Calculations on Al5Pt2Ti (#139) (+2.4% uniaxial strain parallel to [100]) with HSE yield a density of states within about 0.2 eV of the Fermi level of 0.258 states/eV per atom, an energy relative to the unstrained cell of 4.716 meV/atom and a uniaxial stress, positive in tension of 4.160 GPa.
Calculations on CsRbBrI (P4/mmm) with GGA-PBEsol yield a lowest optical phonon at the zone centre (negative if imaginary) of 24.44 cm⁻¹, a mean electronic relative permittivity of 2.738, a long-wavelength refractive index (mean over directions) of 1.655 and a birefringence (extraordinary less ordinary index) of -0.008.
Calculations on AlAsInSb (#26) (keeping the InAlPSb lattice) with HSE yield a calculated smallest direct gap of 1.149 eV.
Calculations on BFS (#38) with SevenNet-l3i5+D3(BJ) (machine-learned potential) yield a volume of 18.7 Å³/atom.
Calculations on Au5Cu3 (#107) with HSE yield a lowest optical phonon at the zone centre (negative if imaginary) of 55.31 cm⁻¹.
With HSE, we obtain for Si2W3 (#127) a bulk modulus of 278 GPa.
Calculations on AlNbO6Pb2 (#225) (keeping the Ba2AlNbO6 lattice) with GGA-PBEsol yield a mean electron mass of 0.57 m_e.
Calculations on BaCuGaPd (#160) with optPBE-vdW (remark: doubtful) yield a mean Fermi velocity of 5.014 10⁵ m/s.